When Hg(C2HO4)(H2O)5⁺ (aq) (octahedral, singlet, ligand bound by 1 carboxyl O, protonated at carboxyl O; ligand, in any protonation state: oxalate) is calculated with ωB97M-V/SMD//B3LYP-D4 with 12 explicit outer waters, the combined IAO charge of all outer-sphere H2O molecules is 0.51 e.
We ran ωB97M-V/SMD//B3LYP-D4 with 12 explicit outer waters on aqueous [Cr(NO3)2(H2O)4]⁺ (octahedral, quartet, ligand bound by 2 O; ligand, in any protonation state: nitrate) and found that its combined IAO charge of all outer-sphere H2O molecules is 0.53 e.
We ran ωB97M-V/SMD//B3LYP-D4 with 12 explicit outer waters on Co(C5HF6O2)(H2O)4⁺ (aq) (octahedral, quartet, ligand bound by 2 carbonyl O; ligand, in any protonation state: hexafluoroacetylacetonate) and found that its combined IAO charge of all outer-sphere H2O molecules is 0.29 e.
When aqueous [V(C2H5O7P2)(OH)(H2O)3]⁻ (octahedral, triplet, ligand bound by 2 phosphoryl O, protonated at alcohol O and phosphoryl O; ligand, in any protonation state: 1-hydroxyethane-1,1-diphosphonate) is calculated with ωB97M-V/SMD//B3LYP-D4 with 12 explicit outer waters, the combined IAO charge of all outer-sphere H2O molecules is -0.16 e.
When the aqueous [Ce(C6H4NO2)(H2O)7]²⁺ ion (capped square antiprismatic, doublet, ligand bound by 1 carboxyl O and 1 ring N; ligand, in any protonation state: picolinate) is calculated with ωB97M-V/SMD//B3LYP-D4 with 12 explicit outer waters, the combined IAO charge of all outer-sphere H2O molecules is 0.52 e.